Simulation summary

Within r2SCAN, YCu2AlIn (space group I4mm, tetragonal) (at 5 GPa) is found to have a calculated bandgap energy of 0.00 eV.
Fe3Al (space group Fm-3m) (-1.2% uniaxial strain along [111]) was studied in HSE06, where its calculated bandgap energy equals 0.00 eV. As measured, unstrained Fe3Al (Fm-3m) has a band gap of 0 eV (metallic, no gap).
C18H14O2S2 (space group P-1, triclinic) (at 1 GPa) was studied in PET-MAD-S 1.6+D3(BJ) (machine-learned potential) (remark: without LO-TO splitting), where its top zone-centre optical mode equals 3209 cm⁻¹.
Within PBEsol, SmIrAl6 (space group P4/mmm, tetragonal) (remark: not the ground state) is found to have an enthalpy of formation of -0.48 eV atom⁻¹.
HfPd7 (space group Fm-3m, cubic) (at 1.5 GPa) was studied in PET-OMat-S (machine-learned potential), where its V/N equals 15.6 Å^3/atom.
Within PBEsol, anti-ThCr2Si2-type Dy2BiO2 (at 2.5 GPa) is found to have a relative volume variation of -3.908 %.
Within r2SCAN, K3BSb2 (space group C2/c, monoclinic) is found to have a V/N of 37.0 Å^3/atom.
Within PBEsol, L10 NiPt (space group P4/mmm, tetragonal) (+2.4% isotropic strain within the (100) plane) is found to have a V/N of 13.2 Å^3/atom.